Simulation summary

crystal	space group	case	functional	work function [eV]
CaNiSi2(001) surface	No. 63	slab thickness = 3.9 Å	DFT-LDA	3.45
SrAg3Ga(100) surface	No. 107	slab thickness = 9.4 Å	GGA-PBEsol	3.65
Heusler NbCo2Al	Fm-3m	(110) surface, 8.3 Å film	SOGGA	4.48
WMoGe2Si2(010) surface	No. 38	slab thickness = 9.2 Å	HISS	4.36
SrPtSb(11-20) surface	No. 187	slab thickness = 9.0 Å	HSE06 hybrid DFT	3.90
ScZr5N6(010) surface	No. 12	slab thickness = 4.8 Å	r2SCAN meta-GGA	2.92
V2Sn(110) surface	No. 139	slab thickness = 11.4 Å	r2SCAN meta-GGA	4.54
Ca4Ga2N(110) surface	No. 141	slab thickness = 8.4 Å	HSE06 hybrid DFT	2.62
Ti3MoRh(001) surface	No. 63	slab thickness = 8.8 Å	r2SCAN meta-GGA	4.47
HfRhPdSn(110) surface	No. 216	slab thickness = 6.9 Å	HSE03	4.12
Zr6PdSe2	-	(10-10)-oriented slab, film thickness ~13 Å, plane indexed on the ordered lattice	DFT-LDA	3.12
NiSe	-	(0001) film, about 8 Å thick, with Te for the outermost Se	r2SCAN meta-GGA	4.19